Formula; Space group; System; Method; Energy relative to the unstrained cell [meV/atom]; Mean in-plane stress, positive in tension [GPa]
CoNi3Ge2Si2; Pm; +1.6% biaxial strain in the (010) plane, other dimensions held; PET-OMat-S (machine-learned potential); 6.721; 5.092